Simulation summary

GGA-PBEsol predicts that tetragonal AuAgCu4Y6 (space group I4/mmm, tetragonal) (remark: doubtful) has a Voigt–Reuss–Hill shear modulus of 34.94 GPa, a Poisson's ratio (Hill) of 0.311, a polycrystalline P-wave velocity of 4.200 km/s, an aggregate shear-wave velocity VS of 2.200 km/s and a Debye temperature derived from elastic moduli of 265.8 K.
optPBE-vdW predicts that tetragonal ordered Hf0.5Ti1.5CrIr (space group I4mm, tetragonal) has a density of states within about 0.4 eV of the Fermi energy of 0.837 states/eV per atom and an alloy formation enthalpy from the P4/mmm parent compounds Hf2CrIr and Ti2CrIr of 25.92 meV atom⁻¹.
vdW-DF-C09 predicts that Ag substituting for Sc (15-fold site) in Sc5Ge3 (space group P63/mcm) (1 in 20) has a density of states within about 0.4 eV of the Fermi energy of 0.671 states/eV per atom.
r²SCAN+D3(BJ) predicts that monoclinic Bi3SbSe4Cl4 (space group Cm, monoclinic) has a direction-averaged optical dielectric constant of 6.605 and a n∞ (orientational average) of 2.570.